G0W0@ωB97X-D3(BJ)//ωB97X-D3(BJ) run on gaseous SbMe2(NEt2), name: (diethylamido)dimethylantimony (remark: not checked against measurements) finished: EB of occupied level 20 (numbered from the HOMO, degenerate levels grouped) = 24.1 eV, EB of occupied level 21 (numbered from the HOMO, degenerate levels grouped) = 27.2 eV
G0W0@ωB97X-D3(BJ)//ωB97X-D3(BJ) run on gaseous GaCl2(NMe2), name: dichloro(dimethylamido)gallium (remark: not checked against measurements) finished: EB of occupied level 20 (numbered from the HOMO, degenerate levels grouped) = 28.3 eV